DFT results

Q: What does HSE06 on HSE06+D3(BJ) geometries give for an O atom (bonded to 2 Al at 1.72 to 1.74 Å with an angle of 119°; 3.1 Å from the defect's centre; 1.6 Å into the amorphous Al2O3 from the interface) at an O dangling bond (backed by two Al) (charge -1; 1.1 Å into the amorphous Al2O3 from the interface) in a stack of a-Al₂O₃ on monolayer MoS₂ (remark: one small model of the interface; includes a wider rearrangement of the stack)?
A: The IAO atomic charge of oxygen in the electronic ground state is -0.96 e.

Q: What does BEEF-vdW + harmonic transition-state theory on rescaled rev-vdW-DF2 geometries and vibrations give for H outdiffusion at Ir(211) (stepped surface) (weakest-bound H, 15.1/nm² coverage (11 per cell), rest still adsorbed on the surface, transfer from the most stable site 0–2.15 Å deep up to the most stable surface site, no tunneling correction) (remark: not checked against measurements; a lower route may have been missed; almost no barrier, so only a formal rate)?
A: The log₁₀[k(200 °C)/s⁻¹] is 12.6, the log₁₀[k(300 °C)/s⁻¹] is 12.7 and the log₁₀[k(400 °C)/s⁻¹] is 12.8.

Task: estimate the r²SCAN+rVV10 result for Hf₀.₅Zr₀.₅O₂ (polar orthorhombic, No. 29) doped with Gd on 12.5% of cation sites and F on 6.25% of anion sites (stress-free, Hf₁₄Zr₁₄Gd₄O₆₀F₄ SQS supercell, one configuration).
Answer: effective coordination number around O 3.4, mean interatomic distance from O to its bonded neighbors 2.148 angstrom, effective coordination number around F 2.9 and mean interatomic distance from F to its bonded neighbors 2.227 angstrom

Task: estimate the r²SCAN result for an O atom (bonded to 2 In and 2 Zn; 2.83 Å from the defect) (the higher in shift of 2 such) at an O vacancy holding one H (charge -1; as H on metal; the missing O was bonded to 1 In and 3 Zn; nearest metals Zn at 1.9 Å, Zn at 2.1 Å, In at 2.3 Å, Zn at 2.4 Å and Zn at 2.8 Å) in amorphous indium-zinc oxide (1:2 In:Zn) (remark: not checked against measurements; a learned potential made the glass; it may ionize in a larger cell; metals trap two of the electrons, and in HSE06 such forms are almost never as stable as charge +1; without the cell's charged background, about 0.2 eV higher per unit of positive charge; with the core hole its sign may differ).
Answer: O 1s binding energy shift in the initial-state approximation, relative to the O mean in the pristine film 0.77 eV and initial-state oxygen 1s core-electron binding energy minus that of the same atom without the defect 0.15 eV

Task: estimate the r²SCAN+rVV10 result for the band of the antisymmetric Si-Cl stretch of Cl bonded to Si (2 modes per cell) at the reacting site after the step O-H* + O-Si(SiCl3)Cl2* → (O)2Si(SiCl3)Cl* + HCl (earlier: Si2Cl6 binds at O-H and loses Cl as HCl; SiCl3 = trichlorosilyl) on amorphous InGaZnO4 with 6.9 OH per nm² (1.2 nm² cell) (remark: such values missed their lab check in r2SCAN+rVV10; one small patch, and a learned potential made the glass; the product may have lower forms).
Answer: harmonic band position averaged over modes with intensities as weights 575 cm-1 and harmonic vibrational frequency upon H-to-D isotopic substitution 574 cm-1

Q: What does r²SCAN give for diffusion of the Ti vacancy along the coincidence interface of C54 TiSi2(001) with N-terminated wurtzite AlN(000-1) (4 surface cells matched to 9, twisted by 0.1°, AlN under 2.5% and 1.9% strain, shortest axis taken as a and longest as c) (remark: this method missed its lab check; an idealized interface)?
A: The point-defect segregation energy from bulk TiSi₂ (negative if exothermic) is -2.05 eV.

Q: What does RPBE//r²SCAN+rVV10 give for the reaction O-H* + HfCp(NMe2)3 → O-Hf(C5H5)(NMe2)2* + HNMe2 (first ligand exchange) on a-HfO₂ at a surface coverage of 6.7 OH/nm² (slab area 1.19 nm² per cell) (remark: not checked against measurements; includes a rearrangement of the surface; one patch of a glass that a learned potential made)?
A: The adsorption energy prior to reaction (negative values indicate binding) is 0.31 eV.

Q: What does HSE06 give for C on Ge's site next to a vacancy of Ge in diamond-cubic Ge in Fd-3m (at the measured lattice, charge -2, spin 1, about Cs symmetry, nucleus: Ge with 4 Ge at 2.46 to 2.51 Å, 4.92 Å from the atom with the most spin, mean of 2 alike) (remark: the isotropic part lacks core polarization)?
A: The isotropic component of the germanium-73 hyperfine tensor is -3.87 MHz and the b(⁷³Ge) (hyperfine tensor with A∥ = a + 2b) is -0.48 MHz.

Q: What does r²SCAN-D4//ωB97X-D3(BJ) give for the gas-phase ligand exchange TaCp(CO)4 + Al(CH3)3 → Ta(CH3)(CO)4 + Al(CH3)2Cp (remark: not checked against measurements)?
A: The enthalpy of reaction at 298 K is 212.6 kJ/mol.

Q: What does HSE06 give for B on Si's site with added H near the interface of SiO2 on Si(001) (model 2) (2.8 Å into the Si from interface 1) (remark: one site in one model; shallow levels aren't counted)?
A: The equilibrium trap charge state with E_F at E_v of Si is 0.00 e and the stable charge state at the Si CBM is -1 e.

Q: What does LC-ωPBE-D3(BJ)/SMD//B3LYP-D4 give for the process CH₃C(O)OOH + GeF(OH)(SiH₃)₂ → CH₃COOH + GeF(OH)(SiH₃)(OSiH₃) in the aqueous phase (1 M undissociated species in pure water, implicit solvent only) (remark: checked against only a few measurements)?
A: The reaction Gibbs energy Δ_rG at 25 °C is -453.3 kJ/mol.

Task: estimate the rev-vdW-DF2 result for the reaction W((CH3)3CN)2(N(CH3)2)2* → W((CH3)3CN)2(N(CH3)2)* + N(CH3)2* on Si-terminated tetragonal WSi2(112) (remark: this method missed its lab check; the saddle has no imaginary mode on a rigid slab; the surface itself rearranges; the barrier may be too low, as DFT didn't follow the whole path).
Answer: reaction barrier measured from the adsorbed reactant 0.34 eV and transition-state energy relative to the gas-phase reactant -2.78 eV